{"formula": "lone Cu adatom at a square-microfaceted A step on Au(111)", "xc": "transition-state theory on r2SCAN+rVV10", "remark": "this method missed its lab check on barriers", "edge-diffusion jump rate per path along the base of the step at 25 °C [s⁻¹]": 580, "edge-diffusion jump rate per path along the base of the step at 100 °C [s⁻¹]": 57000, "edge-diffusion jump rate per path along the base of the step at 250 °C [s⁻¹]": 1.1e+07, "edge-diffusion jump rate per path along the base of the step at 400 °C [s⁻¹]": 1.9e+08}
{"formula": "single Mn adatom at a close-packed step of Pt(100)", "xc": "transition-state theory on PBEsol with r2SCAN+rVV10's prefactor", "remark": "the same calculation in r2SCAN+rVV10 missed its lab check on barriers", "edge-diffusion jump rate per path along the base of the step at 25 °C [s⁻¹]": 49, "edge-diffusion jump rate per path along the base of the step at 100 °C [s⁻¹]": 7900, "edge-diffusion jump rate per path along the base of the step at 250 °C [s⁻¹]": 2.6e+06, "edge-diffusion jump rate per path along the base of the step at 400 °C [s⁻¹]": 6.4e+07}